r2SCAN+rVV10 run on silicon-rich amorphous SiN:H network in which H makes up 13% of the atoms (Si52N56H16 cell), reaction Si-Si + NH3 → Si-NH2 + H-Si of one molecule with one Si-Si bond, at one 2.34 Å bond picked as typical, with the attacked Si bonded to 3 N and 1 Si, and the leaving Si to 2 N and 2 Si at angles of 98°, 118° and 121° to the bond, before the molecule comes (remark: the glass is a bond-switching model) finished: net atomic charge on the attacked Si (Bader) = 2.14 e, partial charge (Bader) on the leaving Si = 1.75 e
r2SCAN+rVV10 run on amorphous SiCN:H dielectric whose H atomic fraction is 21% (represented by Si46N32C26H28), reaction Si-H + HBr → Si-Br + H2 of one molecule with one Si-H bond, at one 1.5 Å bond picked as typical, with the attacked Si bonded to H at 1.50, C at 1.82, C at 1.84 and C at 1.88 Å, and the leaving H to 1 Si, at the transition state (remark: the glass is a bond-switching model; other bonds change too) finished: net atomic charge on the attacked Si (Bader) = 2.72 e, partial charge (Bader) on the leaving H = -0.30 e, Bader charge of the bromine from the molecule = -0.60 e, AIM charge on the hydrogen atom being transferred = 0.18 e